DFT results

At the HSE06 level, an interstitial C atom (C_i) in melt-quenched amorphous O-Al-Mg (28.6 at.% Al and 14.3 at.% Mg, balance O) (mean over sites) (remark: this method missed its lab check; a learned potential made the glass; only 1 of 6 sites gave a value) shows a vertical (Franck–Condon) -2 → -3 transition level above the VBM of 5.93 eV and a vertical CTL (-2 → -3) depth from the CBM of -0.92 eV. At the r²SCAN+rVV10 level, melt-quenched amorphous Y0.35Si0.3B0.27Al0.08O1.65 (remark: a learned potential made the glass) shows an average Born effective charge of Al of 2.87 e, an average Born effective charge of B of 2.27 e, an average Born effective charge of O of -1.89 e, an average Born effective charge of Si of 3.23 e and an average Born effective charge of Y of 3.71 e. At the r²SCAN level, melt-quenched amorphous Al0.77B0.15Na0.08O1.42 (remark: a learned potential made the glass) shows a DC dielectric constant of 7.181. At the HSE06 level, an Os-for-Si substitution (Os_Si) in melt-quenched amorphous O-Si-N (36.4 at.% Si and 18.2 at.% N, balance O) (remark: this method failed its lab check in oxides; a learned potential made the glass; HSE06 spreads holes too much in silica; often metastable) shows a site-to-site spread (1σ) of the (+2/+1) transition level above the valence band maximum of 0.18 eV. At the HSE06 level, a N-for-O substitution (N_O) in melt-quenched amorphous O-Hf (33.3 at.% Hf, balance O) (mean over sites, Fermi level at the valence band's top, against N2 molecules and O2 molecules) (remark: this method failed its lab check; a learned potential made the glass) shows a formation energy of the defect with charge +1 of 3.19 eV, a formation energy of the defect with charge 0 of 5.34 eV and a formation energy of the defect with charge -1 of 7.23 eV. According to r²SCAN with HSE06's shift, melt-quenched amorphous Hf0.71Y0.29O1.86 (remark: a learned potential made the glass) has a calculated optical band gap E_g from the Tauc plot of 5.371 eV and a refractive index at a wavelength of 633 nm of 2.074. According to r²SCAN+rVV10, melt-quenched amorphous aluminum zirconium lanthanum oxynitride (Zr/(Al+Zr+La) = 0.31, La/(Al+Zr+La) = 0.21, N/(N+O) = 0.13) (remark: a learned potential made the glass) has a harmonic heat capacity at 500 K of 0.587 kJ/(kg K) and a harmonic heat capacity at 600 K of 0.610 kJ/(kg K). At the r²SCAN+rVV10 level, melt-quenched amorphous hafnium scandium silicon oxynitride (Sc/(Hf+Sc+Si) = 0.2, Si/(Hf+Sc+Si) = 0.05, N/(N+O) = 0.5) (remark: a learned potential made the glass) shows an electronic dielectric constant of 5.86 and a relative permittivity ε_r (static) of 24.9. At the HSE06 level, melt-quenched amorphous silicon tantalum aluminum oxynitride (Ta/(Si+Ta+Al) = 0.34, Al/(Si+Ta+Al) = 0.06, N/(N+O) = 0.1) (remark: a learned potential made the glass) shows a calculated bandgap with tail states of 3.914 eV. At the r²SCAN level, a Zr-for-Ti substitution (Zr_Ti) in melt-quenched amorphous O-Ti (33.3 at.% Ti, balance O) (mean over sites) (remark: the same calculation in HSE06 failed its lab check; a learned potential made the glass) shows a trap level E_t − E_v (+/0) of 0.29 eV and a trap level E_t − E_v (0/-) of 2.91 eV. At the r²SCAN+rVV10 level, melt-quenched amorphous Zr0.47La0.28Y0.25O1.73 (remark: a learned potential made the glass; this method failed its lab check; its conductivities tend to be low) shows a κ_AF(600 K) of 0.967 W/(m·K). At the r²SCAN+rVV10 level, melt-quenched amorphous Sn0.53Ga0.38Zn0.09O1.72 (remark: a learned potential made the glass) shows a volumetric mass density of 6.17 g cm⁻³. According to r²SCAN+rVV10, melt-quenched amorphous silicon boron oxynitride (B/(Si+B) = 0.41, N/(N+O) = 0.52) (remark: a learned potential made the glass; the cells have voids) has an electronic dielectric constant of 2.99 and a relative permittivity ε_r (static) of 5.37. According to r²SCAN, a-Ni0.66Si0.27P0.07 (remark: a learned potential made the glass; some cells are partly ordered; this method failed its lab check) has a total thermal conductivity k (600 K) of 10.1 W/(m·K). At the r²SCAN+rVV10 level, amorphous Ta54Si25Zr21 oxide (remark: a learned potential made the glass) shows a Cahill–Pohl κ_min at 300 K of 0.80 W/(m·K), a glass-limit thermal conductivity from Cahill's formula for T ≫ Θ_D of 0.86 W/(m·K), a longitudinal elastic wave speed of 4.17 km s⁻¹ and a transverse sound velocity v_t of 2.35 km s⁻¹. According to r²SCAN+D3, melt-quenched amorphous Te0.422Ge0.23Se0.218Si0.13 (remark: a learned potential made the glass) has a form. energy of -0.074 eV/atom. At the r²SCAN+rVV10 level, melt-quenched amorphous ZnInOx (Zn:In = 77:23) (remark: a learned potential made the glass) shows a mass per unit volume of 5.865 g cm⁻³, an E of 86.281 GPa, a mean cation coordination number of 4.346, a mean bond length of 2.025 angstrom and an energy of formation from the elements of -1.575 eV/atom. At the r²SCAN+rVV10 level, melt-quenched amorphous Si0.67La0.2Al0.13O1.84 (remark: a learned potential made the glass) shows an average Born effective charge of Al of 2.71 e, an average Born effective charge of La of 3.82 e, an average Born effective charge of O of -1.78 e and an average Born effective charge of Si of 3.24 e. At the r²SCAN+rVV10 level, melt-quenched amorphous silicon aluminum oxynitride (Al/(Si+Al) = 0.4, N/(N+O) = 0.31) (remark: a learned potential made the glass) shows a volumetric mass density of 2.85 g cm⁻³. At the r²SCAN+rVV10 level, amorphous Ba34Zr8Te58 oxide (remark: a learned potential made the glass) shows an average Born effective charge of Ba of 2.81 e, an average Born effective charge of O of -2.01 e, an average Born effective charge of Te of 3.39 e and an average Born effective charge of Zr of 4.89 e. At the r²SCAN with HSE06's shift level, melt-quenched amorphous Se0.48Ag0.18Ge0.17Sb0.17 (remark: a learned potential made the glass) shows a refractive index at a wavelength of 1550 nm of 3.452. According to r²SCAN+rVV10, melt-quenched amorphous Te0.62As0.25Ge0.07Sb0.06 (remark: a learned potential made the glass) has a volumetric mass density of 5.47 g cm⁻³. At the HSE06 level, Au on Al's site in amorphous Al3O3N (mean over sites) (remark: this method failed its lab check in oxides; a learned potential made the glass) shows a trap level E_t − E_v (0/-) of 2.51 eV, a trap depth E_c − E_t (0/-) of 2.06 eV, a trap level E_t − E_v (-/2-) of 2.63 eV, a trap depth E_c − E_t (-/2-) of 1.94 eV, a trap level E_t − E_v (0/2-) of 2.57 eV and a trap depth E_c − E_t (0/2-) of 2.00 eV. At the r²SCAN level, a-Ni0.52Hf0.35Al0.13 (remark: a learned potential made the glass; some cells are partly ordered) shows a harmonic heat capacity at 500 K of 0.253 kJ/(kg K) and a harmonic heat capacity at 600 K of 0.255 kJ/(kg K).